Calculated properties

NiSi$_{2}$(110)/Si(110) junction with Pd replacing Ni at the interface, 1.59×10¹⁴ per cm² by r²SCAN (remark: another sort of site lies lower; an idealized interface; this method failed its lab check) => electron barrier 0.34 eV, hole barrier 0.44 eV
MoP in contact with diamond(100) by r²SCAN with HSE06 band edges (remark: this method failed its lab check) => electron barrier 4.36 eV, hole barrier 0.94 eV
CoPt(101) contact to Mg$_{2}$Si(111) by r²SCAN+rVV10 with HSE06 band edges (remark: this method failed a lab check: a barrier's change between two metals on one substrate) => electron barrier 0.11 eV, hole barrier 0.43 eV
Al substituting for Si at the NiSi(100)/Si(111) interface, 1.3×10¹⁴ per cm² by HSE (remark: an idealized interface; the same calculation in r2SCAN failed its lab check) => electron barrier 0.48 eV, hole barrier 0.67 eV
MgRh on Si(111) by r²SCAN with HSE06 band edges (remark: this method failed its lab check) => electron barrier 0.44 eV, hole barrier 0.68 eV
CoAl(110) in contact with MgF$_{2}$(101) (rutile structure) by r²SCAN+rVV10 with HSE06 band edges => electron barrier 3.14 eV
LaH$_{2}$ in contact with AlN(0001) by r²SCAN with HSE06 band edges (remark: this method failed its lab check) => electron barrier 0.74 eV, hole barrier 4.86 eV
ZrNCl monolayer supported on TiTe$_{2}$ by r²SCAN+rVV10 with HSE06 band edges (remark: this method failed a lab check: a barrier's change between two contacts, against spectra) => electron barrier 0.375 eV, hole barrier 2.506 eV
SrRuO$_{3}$(100) contact to Cu$_{3}$VS$_{4}$(110) by r²SCAN+rVV10 with HSE06 band edges (remark: this method failed a lab check: a barrier's change between two metals on one substrate) => electron barrier 0.96 eV, hole barrier 1.04 eV
Lu$_{3}$Si$_{5}$ in contact with ZnTe(001) by r²SCAN with HSE06 band edges (remark: this method failed a lab check: a barrier's change between two contacts on one III–V crystal; this method failed a lab check: a barrier's change between two nitrides or other such compounds on Si or Ge) => electron barrier 1.24 eV, hole barrier 0.72 eV
PdAs$_{2}$ in contact with GaN(0001) by r²SCAN with HSE06 band edges (remark: this method failed its lab check) => electron barrier 0.58 eV, hole barrier 2.57 eV
Be in contact with GaP(110) by r²SCAN with HSE06 band edges (remark: this method failed a lab check: a barrier's change between two contacts on one III–V crystal; this method failed a lab check: a barrier's change between two nitrides or other such compounds on Si or Ge) => electron barrier 0.91 eV, hole barrier 1.33 eV